C16H13N3O3 (space group R3, rhombohedral) was studied in r2SCAN+rVV10, where its effective mass of holes in the a–b plane equals 17 m_e and its hole eff. mass (c direction) equals 6.6 m_e.